N(CH3)3 loss from AlH(N(CH3)3)* to give AlH* + N(CH3)3* on copper (111); r2SCAN+rVV10//rev-vdW-DF2 (remark: this method puts whole depositions too far uphill); reaction energy for separately adsorbed reactants and products: 0.20 eV
asymmetric 46.4° grain boundary (12 -11 5)/(16 -3 -5) (Σ29) in bcc Mo; r2SCAN meta-GGA; interfacial excess volume per unit area: 0.23 angstrom; smallest distance between two Mo atoms: 2.42 angstrom